{"compound": "In3Al2As4Sb", "space_group": "Cm", "method": "r2SCAN", "lowest zone-centre optic mode frequency (negative when imaginary) [cm⁻¹]": 48.97}
{"compound": "TaTi₂Si₆", "space_group": "C222", "method": "MACE-MPA-0 (machine-learned potential)", "lowest zone-centre optic mode frequency (negative when imaginary) [cm⁻¹]": 135.5}
{"compound": "CaBi₂SnO₆", "space_group": "R-3", "method": "SevenNet-l3i5 (machine-learned potential)", "lowest zone-centre optic mode frequency (negative when imaginary) [cm⁻¹]": 93.66}
{"compound": "InBN₂", "space_group": "P-4m2", "system": "uniaxial strain ∥ [110]: +0.5%", "method": "PBE", "lowest zone-centre optic mode frequency (negative when imaginary) [cm⁻¹]": 238.6}
{"compound": "Mg₂AgZn", "space_group": "Fm-3m", "system": "under an applied pressure of 8 GPa", "method": "PBEsol", "lowest zone-centre optic mode frequency (negative when imaginary) [cm⁻¹]": 114.3}
{"compound": "MnBr₂", "system": "2D form", "method": "r2SCAN", "lowest zone-centre optic mode frequency (negative when imaginary) [cm⁻¹]": 85.60}
{"compound": "NbCoPb", "space_group": "F-43m", "system": "+4.5% biaxial (110) strain at constant perpendicular cell length", "method": "PBE", "lowest zone-centre optic mode frequency (negative when imaginary) [cm⁻¹]": 133.7}
{"compound": "ZrSnSe₄", "system": "2D form", "method": "PBEsol", "lowest zone-centre optic mode frequency (negative when imaginary) [cm⁻¹]": 16.46}
{"compound": "ZrNiSn half-Heusler", "method": "PET-MAD-S 1.6 (machine-learned potential)", "lowest zone-centre optic mode frequency (negative when imaginary) [cm⁻¹]": 195.1}
{"compound": "Ba₂SnPbO₆", "space_group": "P4/mmm", "method": "PBEsol", "lowest zone-centre optic mode frequency (negative when imaginary) [cm⁻¹]": 77.77}
{"compound": "InAlSb₂", "space_group": "P3m1", "method": "PBEsol", "lowest zone-centre optic mode frequency (negative when imaginary) [cm⁻¹]": 36.04}
{"compound": "TiW", "space_group": "Pm-3m", "system": "uniaxial strain ∥ [111]: -2.4%", "method": "r2SCAN", "lowest zone-centre optic mode frequency (negative when imaginary) [cm⁻¹]": 247.4}